[optB88-vdW//r2SCAN+rVV10] clean Cu(111) surface, full inhibitor layer of (dimethylamino)trimethylsilane (bound by SiMe3(NMe2) → SiC5H14N* + ½ H2), 1.48 nm² supercell, coverage of 2.7 molecules/nm² (remark: r2SCAN+rVV10 missed its lab check on layers' densities and losses; the full layer is unfavourable at 200 °C and 100 Pa; the full layer's count is a toss-up; this layer may not form): mean ΔE_rxn per molecule = 0.11 eV, reaction energy of putting back the most weakly held molecule = 0.13 eV
[r2SCAN+rVV10] α-cristobalite SiO2(101) with a single-silanol density of 4.9 nm⁻², band of the O-H stretch of weakly hydrogen-bonded OH bonded to Si (the higher in wavenumber of 2 such; 2 modes per cell) at the reacting site after the step O-H* + HfBr4 → O-HfBr3* + HBr, cell area 1.6 nm² (remark: not checked against measurements; the product may have lower forms): per-cell infrared absorption intensity for light polarized normal to the surface = 95 km/mol